| compound | symmetry | functional | net magnetic moment μ [μ_B/atom] |
|---|---|---|---|
| Tl2Mo9S11 | #167 | DFT-r2SCAN | 0.00 |
| Zr2Rh | #140 | DFT-PBE | 0.00 |
| ScZr2Po4Te2 | #10 | r²SCAN+rVV10 | 0.00 |
| CsPd2P2 | #139 | DFT-PBE | 0.00 |
| Mo5GeB2 | #140 | r²SCAN+rVV10 | 0.00 |
| Au3InPb | P21/c | DFT-r2SCAN | 0.00 |
| Cs2Ge2O3 | #199 | DFT-r2SCAN | 0.00 |
| Sr2TeF2 | I4/mmm | r²SCAN+rVV10 | 0.00 |
| Ac2RuSiAs | P4/nmm | DFT-r2SCAN | 0.00 |
| Ba4AuGaSn2 | #38 | r²SCAN+rVV10 | 0.04 |
| vacancy-ordered double perovskite cesium tellurium bromide | - | rev-vdW-DF2 | 0.00 |
| orthorhombic silver chromate | - | r²SCAN+U | 0.00 |
| Pd6SiTe2 | P-62m | DFT-r2SCAN | 0.00 |
| TiAl3-type TaPd3 | - | DFT-r2SCAN | 0.00 |
| Ag2CdCl4 | Fd-3m | r²SCAN+rVV10 | 0.00 |
| Zr6CCl12 | #148 | r²SCAN+rVV10 | 0.00 |